In experiments on LiF (Fm-3m), the formation enthalpy is -611.7 kJ/mol (298 K). Calculations on B1 lithium fluoride with PBE yield an E_f of -3.0 eV/atom. Calculations on a neutral Al monovacancy (6-fold site) in AlGaO3 (space group Cm, no. 8) (supercell size: 30 atoms) with PBE yield a net spin magnetization integrated over the cell of 2.999 μB and a maximum spin magnetic moment on a single atom of 0.490 μB. With HSE06@PBE, we obtain for a 2D sheet of bismuth telluride iodide (space group P3m1, no. 156) (3 monolayers) (remark: doubtful) a CBM depth below vacuum of 4.8 eV. Calculations on BiSbTe3 (space group C2/m, no. 12) with HSE06@PBE yield a computed direct gap Eg,dir of 0.545 eV. With PBEsol, we obtain for a (10-10)-oriented film of AuCuSn2 (thickness of about 7 Å, with substitution of the outermost Sn by Ga) a density of electronic states g(E) within roughly 0.2 eV on either side of the Fermi level of 0.390 states/eV per atom. With PBE, we obtain for a N dopant on an O site (next to 2 Hf) in ordered Hf0.5Zr0.5O2 (space group P-4m2, no. 115) (substitution level 1/16) a computed width of the largest electronic gap close to EF of 2.761 eV and a computed energy gap between occupied and unoccupied states of 0.386 eV. Calculations on ScNi6C2S2 (space group Pm) with LDA yield an E_f of -0.3 eV/atom. With PBE, we obtain for ordered Mg0.5Cd0.5Se (space group Pmn2_1, no. 31) a computed direct gap Eg,dir of 1.470 eV. With PBEsol, we obtain for the (010) surface of MnVP2 (space group Pmn21) (5.3 Å film) (remark: doubtful) a surface energy γ of 2.7 J m⁻². Calculations on a (111)-oriented surface of ruthenium metal (space group Fm-3m, no. 225) (4.4 Å thick film) with MACE-MPA-0 (machine-learned potential) yield a surface energy γ of 2.1 J m⁻². With PBE, we obtain for the (11-20) surface of KNbS2 (space group P63/mmc) (6.8 Å film) a valence band maximum below the vacuum level of 2.1 eV. With PBE, we obtain for the (010) surface of NbTiGe2 (space group Cmmm) (7.2 Å film) an avg. NN distance rNN of 2.637 Å, a film thickness (nucleus to nucleus) of 4.833 Å and a smallest interatomic separation of 2.624 Å.